DFT results

bare Ru(0001), reaction Ru(cymene)(chd) → C16H21Ru* + H* (by C-H scission; Ru(cymene)(chd) = (1,3-cyclohexadiene)(p-cymene)ruthenium) at a full inhibitor layer of bis(dimethylamino)dimethylsilane (bound by SiMe2(NMe2)2 → SiC6H17N2* + ½ H2; 1.9 per nm²), less one molecule per cell,, 1.57 nm² cell, gas at 10 Pa by transition-state theory on r²SCAN+rVV10 (remark: not checked against measurements; from a constrained structure, not a true saddle; the top may be a constrained point on the way into the layer; with estimated vibrations) → Arrhenius activation energy of the reaction from the adsorbed state (250 °C) 0.96 eV, log10 of the prefactor of the reaction from the adsorbed state in s⁻¹ (250 °C) 13.0, log10 of the rate constant of the reaction from the adsorbed state in s⁻¹ (250 °C) 3.8, log10 of the reaction probability per collision (250 °C) -2.4
bare Co(0001) surface, reaction HfCl4 → HfCl3* + Cl* at a full inhibitor layer of ethanol (bound by EtOH → C2H5O* + ½ H2; 5.4 per nm²), 1.47 nm² slab cell, gas phase at 10 Pa by transition-state theory on rev-vdW-DF2//r²SCAN+rVV10 (remark: not checked against measurements; from a constrained structure, not a true saddle; the inhibitors move aside, over an unknown barrier; the top may be a constrained point on the way into the layer; with estimated vibrations) → Arrhenius activation energy of the reaction from the adsorbed state (250 °C) 0.60 eV, log10 of the rate constant of the reaction from the adsorbed state in s⁻¹ (250 °C) 6.3, log10 of the reverse rate constant in s⁻¹ (250 °C) 4.6, log10 of the forward rate per site in s⁻¹, ignoring the reverse reaction (250 °C) -4.0
non-crystalline SiO2 with 4.1 surface OH groups per square nanometer, reaction O-H* + CoCp2 → O-Co(C5H5)* + CpH (CoCp2 = bis(cyclopentadienyl)cobalt), 1.45 nm² slab cell, gas phase at 10 Pa by transition-state theory on optB88-vdW//r²SCAN+rVV10 (remark: r2SCAN+rVV10 missed its lab check on sticking probabilities; a spin crossing wasn't calculated; one patch of a glass that a learned potential made; other bonds change too; the slab has a lower form) → Arrhenius activation energy of the reaction from the adsorbed state (250 °C) 0.71 eV, log10 of the rate constant of the reaction from the adsorbed state in s⁻¹ (250 °C) 5.2, log10 of the reverse rate constant in s⁻¹ (250 °C) 8.0, log10 of the reaction probability per collision (250 °C) -5.6
hydroxylated m-ZrO2(-111) with 4.5 bridging OH/nm², reaction O-H* + Hf(NMe2)4 → O-Hf(NMe2)3* + HNMe2 (Hf(NMe2)4 = tetrakis(dimethylamido)hafnium) at a full inhibitor layer of butanal (bound by butanal + H* → C4H9O*; 3.0 per nm²), less one molecule per cell,, 1.33 nm² slab cell, gas phase at 10 Pa by transition-state theory on ωB97M-V//r²SCAN+rVV10 (remark: not checked against measurements; an unconfirmed saddle; with estimated vibrations) → Arrhenius activation energy of the reaction from the adsorbed state (250 °C) 0.56 eV, log10 of the rate constant of the reaction from the adsorbed state in s⁻¹ (250 °C) 7.7, log10 of the reverse rate constant in s⁻¹ (250 °C) 9.1, log10 of the reaction probability per collision (250 °C) 0.0
bare Mo(110) surface, reaction Ru(tmm)(CO)3 → C7H5O3Ru* + H* (by C-H scission; Ru(tmm)(CO)3 = tricarbonyl(trimethylenemethane)ruthenium) at a full inhibitor layer of 3-hexyne (bound by hexyne → C6H9* + ½ H2; 3.3 per nm²), less one molecule per cell,, 1.54 nm² slab cell, gas phase at 10 Pa by transition-state theory on optB88-vdW//r²SCAN+rVV10 (remark: not checked against measurements; an unconfirmed saddle; with estimated vibrations) → Arrhenius activation energy of the reaction from the adsorbed state (250 °C) 1.15 eV, log10 of the rate constant of the reaction from the adsorbed state in s⁻¹ (250 °C) 2.0, log10 of the reverse rate constant in s⁻¹ (250 °C) 1.6, log10 of the reaction probability per collision (250 °C) -3.7
non-crystalline Al2O3 with 7.2 surface OH groups per square nanometer, reaction [C6H6N]* + Mo(PhEt)2 → [C6H6N]Mo(PhEt)* + PhEt (Mo(PhEt)2 = bis(ethylbenzene)molybdenum) at a full inhibitor layer of aniline (bound by aniline + OH* → C6H6N* + H2O; 4.5 per nm²), less one molecule per cell,, 1.11 nm² slab cell, gas phase at 10 Pa by transition-state theory on HSE06-D3(BJ)//r²SCAN+rVV10 (remark: not checked against measurements; from a constrained structure, not a true saddle; one patch of a glass that a learned potential made; the constraint may raise the top; the slab has a lower form; with estimated vibrations) → Arrhenius activation energy of the reaction from the adsorbed state (250 °C) 4.02 eV, log10 of the rate constant of the reaction from the adsorbed state in s⁻¹ (250 °C) -26.5, log10 of the reaction probability per collision (250 °C) -36.7
non-crystalline HfO2 with 6.7 surface OH groups per square nanometer, reaction C3H9OSi* + H2 → C3H10OSi + H* at a full inhibitor layer of (dimethylamino)trimethylsilane (bound by SiMe3(NMe2) + H* → SiC3H9* + C2H7N; 2.5 per nm²), 1.19 nm² slab cell, gas phase at 10 Pa by transition-state theory on ωB97M-V//r²SCAN+rVV10 (remark: r2SCAN+rVV10 missed its lab check on layers' densities and losses; one patch of a glass that a learned potential made) → Arrhenius activation energy of the reaction from the adsorbed state (250 °C) 1.74 eV, log10 of the rate constant of the reaction from the adsorbed state in s⁻¹ (250 °C) -6.5, log10 of the reverse rate constant in s⁻¹ (250 °C) 12.1, log10 of the reaction probability per collision (250 °C) -19.3
Si0.5Ge0.5(100)-(2×1), with one H on each dimer atom, reaction Ge2H6 → GeH2(GeH3)* + H* (opening one of the surface's Si-Ge bonds), 1.22 nm² cell, gas at 10 Pa by transition-state theory on HSE06-D3(BJ)//r²SCAN+rVV10 (remark: r2SCAN+rVV10 missed its lab check on sticking probabilities; one random arrangement of the alloy; with estimated vibrations) → Arrhenius activation energy of the reaction from the adsorbed state (250 °C) 2.05 eV, log10 of the rate constant of the reaction from the adsorbed state in s⁻¹ (250 °C) -6.9, log10 of the reverse rate constant in s⁻¹ (250 °C) -8.4, log10 of the reaction probability per collision (250 °C) -18.3
bare W(110) surface, reaction Hf(NMe2)4 → C8H23HfN4* + H* (by C-H scission; Hf(NMe2)4 = tetrakis(dimethylamido)hafnium) at a full inhibitor layer of isopropanol (bound by iPrOH → C3H7O* + ½ H2; 4.0 per nm²), 1.48 nm² slab cell, gas phase at 10 Pa by transition-state theory on optB88-vdW//r²SCAN+rVV10 (remark: not checked against measurements; with estimated vibrations) → Arrhenius activation energy of the reaction from the adsorbed state (250 °C) 1.45 eV, log10 of the rate constant of the reaction from the adsorbed state in s⁻¹ (250 °C) -5.5, log10 of the reaction probability per collision (250 °C) -17.1
AlN(0001) with 75% of the surface Al atoms bearing NH2 and 25% bearing NH3, reaction N-H* + MoOF4 → N-MoOF3* + HF, 1.00 nm² slab cell, gas phase at 10 Pa by transition-state theory on ωB97M-V//r²SCAN+rVV10 (remark: r2SCAN+rVV10 missed its lab check on sticking probabilities; an unconfirmed saddle; includes a surface proton's move; other bonds change too; the polar slab has an unscreened field; the saddle may be that of another motion; with estimated vibrations) → Arrhenius activation energy of the reaction from the adsorbed state (250 °C) 0.87 eV, log10 of the rate constant of the reaction from the adsorbed state in s⁻¹ (250 °C) 6.2
amorphous Si3N4 with surface densities of 4.3 NH2 and 4.3 NH per nm², reaction [C5H9O2]* + MoO2Cl2 → Cl* + [C5H9O2]MoO2Cl at a full inhibitor layer of pivalic acid (bound by tBuCOOH + NH2* → C5H9O2* + NH3; 3.4 per nm²), 1.16 nm² slab cell, gas phase at 10 Pa by transition-state theory on optB88-vdW//r²SCAN+rVV10 (remark: not checked against measurements; a higher saddle may lie on the way; an unconfirmed saddle; its edge-sharing tetrahedra may be unusually reactive; one patch of a glass that a learned potential made; the slab has a lower form; with estimated vibrations) → Arrhenius activation energy of the reaction from the adsorbed state (400 °C) 2.30 eV, log10 of the rate constant of the reaction from the adsorbed state in s⁻¹ (400 °C) -4.9, log10 of the reaction probability per collision (400 °C) -19.3
bare Cu(111), reaction Ru(tmm)(CO)3 → Ru(tmm)(CO)2* + CO* (Ru(tmm)(CO)3 = tricarbonyl(trimethylenemethane)ruthenium) at a full inhibitor layer of pyridine (bound by pyridine → C5H4N* + ½ H2; 4.7 per nm²), 1.48 nm² cell, gas at 10 Pa by transition-state theory on optB88-vdW//r²SCAN+rVV10 (remark: not checked against measurements; a higher saddle may lie on the way; a surface atom is drawn up, over an unknown barrier; an unconfirmed saddle; with estimated vibrations) → Arrhenius activation energy of the reaction from the adsorbed state (250 °C) 2.43 eV, log10 of the rate constant of the reaction from the adsorbed state in s⁻¹ (250 °C) -10.3, log10 of the reverse rate constant in s⁻¹ (250 °C) 7.3, log10 of the forward rate per site in s⁻¹, ignoring the reverse reaction (250 °C) -18.9
bare TiN(100), reaction [C4H9S]* + Ru(dmbd)(CO)3 → [C4H9S]Ru(dmbd)(CO)2* + CO (Ru(dmbd)(CO)3 = tricarbonyl(2,3-dimethylbutadiene)ruthenium) at a full inhibitor layer of butanethiol (bound by BuSH → C4H9S* + ½ H2; 5.6 per nm²), 1.78 nm² cell, gas at 10 Pa by transition-state theory on optB88-vdW//r²SCAN+rVV10 (remark: not checked against measurements; from a constrained structure, not a true saddle; its electronic state is in doubt; the reference layer relaxed to a lower form; with estimated vibrations) → Arrhenius activation energy of the reaction from the adsorbed state (250 °C) 5.18 eV, log10 of the rate constant of the reaction from the adsorbed state in s⁻¹ (250 °C) -38.8
Si(100)-2×1:H, with a single H on every dimer atom, reaction Si-H* + TiI4 → Si-I* + TiHI3, 1.18 nm² slab cell, gas phase at 10 Pa by transition-state theory on rev-vdW-DF2//r²SCAN+rVV10 (remark: this method missed its lab check on sticking probabilities) → Arrhenius activation energy of the reaction from the adsorbed state (250 °C) 0.99 eV, log10 of the rate constant of the reaction from the adsorbed state in s⁻¹ (250 °C) 2.6, log10 of the reverse rate constant in s⁻¹ (250 °C) 9.2, log10 of the reaction probability per collision (250 °C) -11.3
amorphous Si2N2O with 1.7 NH2, 3.4 OH and 3.4 NH per nm², reaction O-H* + Ge2H6 → O-GeH2(GeH3)* + H2, 1.18 nm² cell, gas at 10 Pa by transition-state theory on rev-vdW-DF2//r²SCAN+rVV10 (remark: this method missed its lab check on sticking probabilities; its edge-sharing tetrahedra may be unusually reactive; one patch of a glass that a learned potential made; the slab has a lower form; with estimated vibrations) → Arrhenius activation energy of the reaction from the adsorbed state (250 °C) 1.56 eV, log10 of the rate constant of the reaction from the adsorbed state in s⁻¹ (250 °C) -3.9, log10 of the reverse rate constant in s⁻¹ (250 °C) -1.1, log10 of the reaction probability per collision (250 °C) -16.9
amorphous TiO2 with 4.1 OH per nm², reaction O-H* + MoCl5 → O-MoCl4* + HCl at a full inhibitor layer of 3-hexyne (bound by hexyne + H* → C6H11*; 2.7 per nm²), 1.46 nm² cell, gas at 10 Pa by transition-state theory on HSE06-D3(BJ)//r²SCAN+rVV10 (remark: not checked against measurements; from a constrained structure, not a true saddle; one patch of a glass that a learned potential made; with estimated vibrations) → Arrhenius activation energy of the reaction from the adsorbed state (400 °C) 0.77 eV, log10 of the rate constant of the reaction from the adsorbed state in s⁻¹ (400 °C) 7.4, log10 of the reaction probability per collision (400 °C) -2.0